First-principles data

## (1 0 0) tetragonal AlRh2Ta surface (space group I4/mmm, #139), 6.1 Å thick layer
mBEEF results
work function φ: 4.70 eV